Computed values

hydroxylated m-HfO$_{2}$($\bar{1}$11) surface with terminal OH, bridging OH and H$_{2}$O coverages of 2.3, 2.3 and 2.3 nm⁻², O atom (in C5HF6O2; bonded to C; accepting 2 H bonds from O) of reacted hexafluoroacetylacetone (enol) (split into C5HF6O2 (on Hf) and H (on O)), areal coverage of 0.76 per square nanometer by r2SCAN+rVV10 (remark: other products may be lower) -> bond length d(O-C) 1.24 Å, d$_{min}$(H···A) for H-bonds accepted from O 1.56 Å, height above the topmost non-hydrogen atom of the adsorbate-free surface 0.9 Å